Within HSE06 hybrid DFT, As2CaMgRb2 in P-4m2 (remark: doubtful) is found to have a hole eff. mass (directional harmonic avg.) of 1.567 mₑ.
Within rVV10, C2H5N3O3 in Cc (at a pressure of 3 GPa) (remark: doubtful) is found to have a hole eff. mass (directional harmonic avg.) of 3.496 mₑ.